Calculated properties

Compound	Case	Functional	Remark	Nuclear quadrupole coupling constant C_Q of ¹⁷O [MHz]	Quadrupolar asymmetry parameter ηQ
amorphous ternary oxide containing gallium and zinc in a mole ratio of 1 to 5	O atom (bonded to 2 Ga and 2 Zn; 2.78 Å from the defect) at an O vacancy holding two H (charge +2; as one H on metal and a hydroxyl; the missing O was bonded to 4 Zn; nearest metals Zn at 1.9 Å, Zn at 2.0 Å, Zn at 2.4 Å, Zn at 2.7 Å and Zn at 3.5 Å)	r²SCAN	such values missed their lab check; a learned potential made the glass	-2.71	0.77